When ordered Mg$_{0.5}$Hg$_{0.5}$Se$_{0.5}$Te$_{0.5}$ [R3m, rhombohedral] is calculated with DFT-PBEsol (remark: doubtful: the gap is so narrow that the bands may be inverted), the harmonic mean of the directional hole effective masses is 0.079 m_0. When RbSnP [R3m, rhombohedral] is calculated with WC, the harmonic mean of the directional hole effective masses is 0.256 m_0. When AlNbO$_4$ [F$\bar{4}$3m, cubic] is calculated with AM05 (remark: doubtful), the harmonic mean of the directional hole effective masses is 2.201 m_0. When ordered InGa$_{0.5}$Al$_{0.5}$O$_3$ [P$\bar{6}$m2, hexagonal] is calculated with TASK (remark: doubtful), the harmonic mean of the directional hole effective masses is 2.009 m_0. We ran DFT-r2SCAN on Al5P4Sb [I-4] and found that its harmonic mean of the directional hole effective masses is 0.353 m_0 and its highest Γ-point phonon frequency of the simulation cell is 428.5 cm⁻¹. We ran DFT-PBEsol on Cd$_5$PbSe$_4$Te$_2$ [P3m1, trigonal] and found that its harmonic mean of the directional hole effective masses is 0.283 m_0. We ran DFT (LDA) on ordered Mg$_{0.25}$Cd$_{0.75}$S$_{0.5}$Te$_{0.5}$ [Amm2, orthorhombic] and found that its harmonic mean of the directional hole effective masses is 0.211 m_0. We ran DFT-r2SCAN on Mg$_2$Hg$_4$Te$_5$Se [Cm, monoclinic] and found that its harmonic mean of the directional hole effective masses is 0.155 m_0, its highest Γ-point phonon frequency of the simulation cell is 276.0 cm⁻¹ and its ΔE$_{mix}$ vs. Imm2 MgHg$_2$Te$_3$ and Imm2 MgHg$_2$Se$_3$ is -4.669 meV per atom. We ran DFT-PBEsol on InGaAlAs3 [Pmm2] and found that its harmonic mean of the directional hole effective masses is 0.095 m_0, its Voigt–Reuss–Hill shear modulus is 35.39 GPa, its Young's modulus (Voigt–Reuss–Hill average) is 89.92 GPa, its ν$_{VRH}$ is 0.270 and its Vickers hardness predicted by an empirical model is 5.344 GPa. When Rb$_2$MgThSe$_4$ [P2/m, monoclinic] is calculated with DFT-PBEsol, the harmonic mean of the directional hole effective masses is 0.715 m_0, the Voigt–Reuss–Hill shear modulus is 19.10 GPa, the Young's modulus (Voigt–Reuss–Hill average) is 48.85 GPa, the ν$_{VRH}$ is 0.279 and the polycrystalline longitudinal sound velocity is 3.471 km s⁻¹. When BaMg$_2$O$_3$ [P$\bar{3}$m1, trigonal] is calculated with DFT-r2SCAN (remark: doubtful: two programs disagree under PBEsol), the harmonic mean of the directional hole effective masses is 1.015 m_0. We ran mBJ on Mg2SnGeAs2P2 [C2] and found that its harmonic mean of the directional hole effective masses is 0.371 m_0. When Cs2MgPbS4 [I-42m] is calculated with DFT-PBEsol, the harmonic mean of the directional hole effective masses is 0.707 m_0, the Voigt–Reuss–Hill shear modulus is 11.94 GPa, the Young's modulus (Voigt–Reuss–Hill average) is 30.53 GPa, the elastic tensor component C$_{11}$ is 41.77 GPa and the elastic tensor component C$_{12}$ is 8.92 GPa. We ran AM05 on BaPtSeO$_6$ [P312, trigonal] (remark: doubtful) and found that its harmonic mean of the directional hole effective masses is 5.368 m_0. We ran DFT-PBEsol on NaTl$_2$InBr$_4$ [P2/m, monoclinic] (remark: doubtful) and found that its harmonic mean of the directional hole effective masses is 0.268 m_0. We ran DFT-PBEsol on ordered ZnHf$_{0.5}$Ti$_{0.5}$N$_2$ [P2/m, monoclinic] (remark: doubtful: two programs disagree under PBEsol) and found that its harmonic mean of the directional hole effective masses is 0.341 m_0.